{"compound": "GeSi", "space_group": "P6_3/mmc, hexagonal", "method": "GFN1-xTB (tight binding)", "V/N [Å³/atom]": 18.6}
{"compound": "MoNa2O6Ti", "space_group": "P4/mmm, tetragonal", "method": "AM05", "V/N [Å³/atom]": 11.5}